triclinic BaCl8Sn2V (P-1) by r²SCAN+U+rVV10 → formation energy relative to the convex hull 52 meV/atom, density 3.74 g/cm^3, E_form (SOC) -1.659 eV/atom
rhombohedral Ba6Mn5O15 (R32) by r²SCAN+U → electron effective mass 3.20 m0
tetragonal Ge2TiZr2 (P4/mbm) by r2SCAN meta-GGA → d ln M/d ln V 1.63, K 133 GPa
orthorhombic NOSc4 (Imma) by r2SCAN meta-GGA → shear modulus G 61.0 GPa, Young's modulus 155 GPa, Poisson ratio 0.27, density 3.71 g/cm^3, K 112 GPa, universal anisotropy 1.3
triclinic CuNi9O10 (P-1) by r²SCAN+U → first-neighbor distance r(Cu–O) 2.01 angstrom, first-neighbor distance r(Ni–O) 2.02 angstrom
Ba3SrMg2Si4O14 (Cm) by r2SCAN meta-GGA → m_e* (DOS) 0.48 m0, effective density of states for electrons at T = 300 K 8.2e+18 per cm³, energy offset of the second conduction band from the first 0.99 eV, effective hole mass 7.5 m0, hole density-of-states effective mass 10 m0, valence-band effective DOS at 300 K 8.1e+20 per cm³
hexagonal Ge3Sr2Zn (P6_3/mmc) by r2SCAN meta-GGA → C11 110 GPa, C12 36.4 GPa, C13 28.1 GPa, C33 72.1 GPa, C44 38.6 GPa
monoclinic Ce2P6Sr3Th (C2/m) by r2SCAN meta-GGA → r2SCAN band gap before spin-orbit correction 0.83 eV
Sr2PdGa3Sn4 (P-4m2) by r2SCAN meta-GGA → mean atoms-in-molecules (AIM) basin volume for Sr 21.1 Å³, mean atoms-in-molecules (AIM) basin volume for Pd 25.3 Å³, mean atoms-in-molecules (AIM) basin volume for Ga 22.9 Å³, mean atoms-in-molecules (AIM) basin volume for Sn 29.4 Å³
tetragonal IrPt4Sc5 (P4/mmm) by r2SCAN meta-GGA → reflection dip wavelength λ_dip 440 nm, dip reflectivity R_dip 18 %
orthorhombic NiZr (Pmma) by r2SCAN meta-GGA → interband ε_2 averaged over 800–2500 nm 30
monoclinic Cl5CsLiPu (C2/c) by r²SCAN+U → occupation n_5p per Cs atom 6.0, VBM-referenced center of mass of the occupied Cs 5p partial DOS -7.35 eV, occupation n_6d per Pu atom 1.8, occupation n_5f per Pu atom 5.2, VBM-referenced center of mass of the occupied Pu 5f partial DOS -0.65 eV, occupation n_3p per Cl atom 5.5
monoclinic FeSbSc4 (C2/c) by r2SCAN meta-GGA → unscreened plasma frequency 1.47 eV, rms Fermi velocity ⟨v_F²⟩^(1/2) 1.86 ×10⁵ m/s, ρ_0λ product 45.0 ×10⁻¹⁶ Ω m², minimum unscreened plasma frequency 1.16 eV, ħω_p (max) 1.81 eV, product of resistivity and electron mean free path along the most favourable axis 31.9 ×10⁻¹⁶ Ω m²
orthorhombic Hf3NSi (Cmcm) by r2SCAN meta-GGA → real permittivity ε′ at 633 nm 1.7, absorptive part ε_2 of the complex permittivity for 633 nm light 17
cubic AuBaBiSr (F-43m) by r²SCAN+rVV10 → theoretical smallest direct gap 1.06 eV, theoretical E_g (with SOC) 0.50 eV
LuCm(PO4)2 (I-4m2) by r2SCAN meta-GGA → electron effective mass along the c axis 34 m0
DyCuGe (P63mc) by r2SCAN meta-GGA → ε_2 at 0.5 eV excluding the intraband (Drude) term 12, ε_2 at 0.75 eV excluding the intraband (Drude) term 11, ε_2 at 1 eV excluding the intraband (Drude) term 11, ε_2 at 1.25 eV excluding the intraband (Drude) term 18, ε_2 at 1.5 eV excluding the intraband (Drude) term 44, ε_2 at 2 eV excluding the intraband (Drude) term 31
Cs3Co2F9 (C2/c) by r²SCAN+U shifted to the HSE06 gap → index of refraction at 589 nm along a principal axis tilted 32° from a 1.56, refractive index along the b axis at 589 nm 1.57, RI at 589 nm (36° from the c axis) 1.60
tetragonal N7P3Sc2 (P-42_1m) by r2SCAN meta-GGA → mean Bader effective charge Q_B of Sc 2.04 e, mean Bader effective charge Q_B of P 3.62 e, mean Bader effective charge Q_B of N -2.13 e
monoclinic ScTe4Zr (P2/m) by r²SCAN+rVV10 → ε_2 at 3 eV excluding the intraband (Drude) term 5.4, ε_2 at 5 eV excluding the intraband (Drude) term 7.9
tetragonal CeSnTl2 (P4/mmm) by r2SCAN meta-GGA → V_zz(Tl) 24.2 ×10²¹ V/m², EFG asymmetry parameter η at the Tl site 0.11, V_zz(Sn) 22.1 ×10²¹ V/m², EFG asymmetry parameter η at the Sn site 0.09
C40H24N6O8Zn2 (P-1) by r²SCAN+rVV10 → electron mass 10° off the [011] direction 4.3 m0, electron eff. mass (12° off the (100) normal) 7.8 m0, electron mass 14° off the [01−1] direction 12 m0
monoclinic NiMoO4·H2O (C2/c) by r²SCAN+U → effective mass of electrons along the crystallographic b axis 2.2 m0, electron eff. mass (9° off the (100) normal) 3.4 m0, electron effective mass in a direction tilted 9 degrees from the c axis 5.7 m0
triclinic Al2Ge4Y3 (P-1) by r2SCAN meta-GGA → L* 80, CIELAB a* -1, yellowness (b*) 3, C* value in CIELAB color space 3
cubic Co4Cu3O12 (Im-3) by r²SCAN+U → real permittivity ε′ at 633 nm 11, absorptive part ε_2 of the complex permittivity for 633 nm light 7.2
orthorhombic Ca2In3Mg (Fmmm) by r2SCAN meta-GGA → mean Bader effective charge Q_B of Ca 1.32 e, mean Bader effective charge Q_B of Mg 1.22 e, mean Bader effective charge Q_B of In -1.29 e
AgInGeS4 (I-4) by r²SCAN+rVV10 → C16 -0.1 GPa
NaMn5Br12 (C2/m) by r²SCAN+U+rVV10 → hole density-of-states effective mass 11 m0, valence-band effective DOS at 300 K 9.2e+20 per cm³, splitting between the top valence band and the next same-spin band 0.08 eV
TiNiAs2 (Pnma) by r2SCAN meta-GGA → V_zz(Ti) 1.07 ×10²¹ V/m², EFG asymmetry parameter η at the Ti site 0.15, magnitude of C_Q(Ti) 6.40 MHz, maximum titanium nuclear quadrupole resonance (NQR) frequency 1.37 MHz, V_zz(Ni) -2.50 ×10²¹ V/m², EFG asymmetry parameter η at the Ni site 0.83
monoclinic MoSi4W (C2/m) by r2SCAN meta-GGA → C11 551 GPa, C12 98.7 GPa, C13 87.7 GPa, C22 436 GPa, C23 114 GPa, C33 461 GPa
Y2MgCu3Ga4 (P-4m2) by r2SCAN meta-GGA → ε_2 at 0.5 eV excluding the intraband (Drude) term 61, ε_2 at 0.75 eV excluding the intraband (Drude) term 39, ε_2 at 1 eV excluding the intraband (Drude) term 25, ε_2 at 1.25 eV excluding the intraband (Drude) term 18, ε_2 at 1.5 eV excluding the intraband (Drude) term 16, ε_2 at 2 eV excluding the intraband (Drude) term 15
SrSnN2 (I-42d) by HSE06 hybrid DFT → theoretical energy gap 2.18 eV